DFT results

Formula & Symmetry & Theory & Remark & Result \\
\hline
In5Bi3S3 & Pmm2 & PBEsol & doubtful & refractive index n (λ = 589 nm) 3.176 \\
TiMn$_4$Al & F$\bar{4}$3m & r²SCAN & - & refractive index n (λ = 589 nm) 3.492; refractive index n (λ = 193 nm) 0.882 \\